formula  symmetry  method  remark  result  observed
FeSi  C2/m  DFT-r2SCAN  -  44 component of the elastic stiffness tensor in Voigt notation 114 GPa; 55 component of the elastic stiffness tensor in Voigt notation 145 GPa; 66 component of the elastic stiffness tensor in Voigt notation 158 GPa; 15 component of the elastic stiffness tensor in Voigt notation -11.9 GPa; 25 component of the elastic stiffness tensor in Voigt notation 20.7 GPa; 35 component of the elastic stiffness tensor in Voigt notation -22.7 GPa  -
tetragonal YCoGe  #129  DFT-r2SCAN  -  E_f -0.7 eV/atom  -
tetragonal CrPd2Pt9  #123  DFT-r2SCAN  -  PDOS(EF) of chromium 3d orbitals per eV per atom of Cr 1.55; PDOS(EF) of palladium 4d orbitals per eV per atom of Pd 1.43; PDOS(EF) of platinum 5d orbitals per eV per atom of Pt 1.46  -
monoclinic KTa2Te4  #12  r²SCAN+rVV10  -  absorption cross section per particle volume (C_abs/V) for a small sphere immersed in water, 400 to 700 nm 9.8 μm²/μm³; absorption cross section per particle volume (C_abs/V) for a small sphere immersed in water, 700 to 1350 nm 5.7 μm²/μm³  -
monoclinic AgAl5Te8  #5  DFT-HSE06  -  theoretical direct band gap 1.54 eV; theoretical fundamental gap including spin–orbit effects 1.37 eV; theoretical SOC-corrected minimum direct gap 1.37 eV  -
trigonal Na2MnGaF7  #152  r²SCAN+U  -  E_f -3.0 eV/atom  -
orthorhombic AgFeF4  #63  r²SCAN+U shifted to the HSE06 gap  -  E_onset (direct absorption, α = 1/μm) 3.49 eV; theoretical E_onset − Eg 0.14 eV; E_onset (direct absorption, α = 10/μm) 3.59 eV; absorption coefficient at 589 nm from direct transitions 0.00 per μm; ideal PCE at 0.5 μm absorber thickness (direct transitions only) 1.3 %  -
PdPtAg2  P63/mmc  DFT-r2SCAN  metallic, and in good metals electrons carry most of the heat  Pugh ratio (K/G) 3.04; longitudinal speed of sound 4.17 km s⁻¹; vt 1.99 km s⁻¹; average acoustic velocity 2.24 km s⁻¹; ΘD 265 K; lower limit of lattice thermal conductivity 0.71 W/m-K  -
orthorhombic Li2CrO4·2H2O  #19  DFT-r2SCAN  -  mean Li Bader volume 3.1 Å³; mean Cr Bader volume 7.1 Å³; mean O Bader volume 17.4 Å³; mean H Bader volume 1.9 Å³  -
rhombohedral Cu3ScS3  #148  DFT-r2SCAN  -  modulus of rigidity 43.1 GPa; Young's modulus of elasticity 111 GPa; transverse contraction ratio 0.29; theoretical density 4.85 g/cm³; incompressibility K 89.3 GPa; elastic anisotropy index Aᵁ 0.20  -
cubic NaIn3F6  #225  r²SCAN+SOC  -  valence-band spin splitting 0.00 meV; coefficient α of the SOC-induced valence-band spin splitting 0.00 eV Å; conduction band spin-splitting energy 0.00 meV; conduction-band spin-splitting constant α 0.00 eV Å  -
orthorhombic Y3MgAgAu2Cd2  #38  DFT-r2SCAN  -  absorption cross section per particle volume (C_abs/V) for a small sphere immersed in water, 400 to 700 nm 24 μm²/μm³; absorption cross section per particle volume (C_abs/V) for a small sphere immersed in water, 700 to 1350 nm 6.2 μm²/μm³  -
orthorhombic Sr3AcFe2O8  #38  r²SCAN+U  -  nearest-neighbour bond length d(Fe–O) 1.92 Å; nearest-neighbour bond length d(Ac–O) 2.47 Å; nearest-neighbour bond length d(Sr–O) 2.49 Å  -
tetragonal Pd12Au3Sb  #123  DFT-r2SCAN  -  PDOS(EF) of palladium 4d orbitals per eV per atom of Pd 1.08; PDOS(EF) of gold 5d orbitals per eV per atom of Au 0.22; PDOS(EF) of antimony 5s orbitals per eV per atom of Sb 0.19; PDOS(EF) of antimony 5p orbitals per eV per atom of Sb 0.36  -
tetragonal Cs2AgNbO4  #82  r²SCAN+SOC  -  valence-band spin splitting 110 meV; conduction band spin-splitting energy 0.00 meV  -
monoclinic Rb2NbBr8  #12  r²SCAN+rVV10  -  nearest-neighbour bond length d(Nb–Br) 2.52 Å; closest Br–Br contact distance 2.91 Å; nearest-neighbour bond length d(Rb–Br) 3.24 Å  -
monoclinic Ag4Al7  #12  DFT-r2SCAN  -  absorption cross section per particle volume (C_abs/V) for a small sphere immersed in water, 400 to 700 nm 6.8 μm²/μm³; absorption cross section per particle volume (C_abs/V) for a small sphere immersed in water, 700 to 1350 nm 1.9 μm²/μm³  -
Ta2NiSe5  Cmcm  r²SCAN+rVV10  -  imaginary dielectric function ε2 (interband only) at 3 eV 9.4; imaginary dielectric function ε2 (interband only) at 5 eV 9.4  -
monoclinic Y2MgPtO6  #14  DFT-r2SCAN  -  electron effective mass mn* (density of states) 4.8 m₀; effective density of states in the conduction band at room temperature 2.6e+20 cm^-3; energy of the next conduction band above the lowest one 0.00 eV; mh* 2.2 m₀; mh* (DOS) 4.0 m₀; valence-band effective DOS at room temperature 2e+20 cm^-3  -
fluorite-type LuH2  Fm-3m  DFT-r2SCAN  metallic, and in good metals electrons carry most of the heat  electron thermal conductivity ke at room temperature (WF law) 54 W/m-K; Pugh ratio (K/G) 1.45; longitudinal speed of sound 4.45 km s⁻¹; vt 2.67 km s⁻¹; average acoustic velocity 2.95 km s⁻¹; ΘD 403 K; lower limit of lattice thermal conductivity 1.1 W/m-K  Debye temperature = 361 K
monoclinic La2SnI8  #12  r²SCAN+rVV10 shifted to the HSE06 gap  -  refractive index in the long-wavelength limit 2.35; high-frequency relative permittivity 5.52; refractive index at 589 nm 2.53; birefringence Δn at long wavelengths 0.194; refractive-index anisotropy at 589 nm 0.286; E_onset (direct absorption, α = 1/μm) 2.82 eV  -
orthorhombic HfAlSi  #63  DFT-r2SCAN  -  average Bader charge of Hf 1.35 e; average Bader charge of Al 1.21 e; average Bader charge of Si -2.56 e  -
monoclinic BaCuPaS4  #11  DFT-r2SCAN  -  average Bader charge of Ba 1.52 e; average Bader charge of Cu 0.48 e; average Bader charge of Pa 2.32 e; average Bader charge of S -1.08 e  -
cubic TaFe4Zn  #216  DFT-r2SCAN  -  saturation magnetization 1.10 T; DOS spin polarization at EF 36 %  -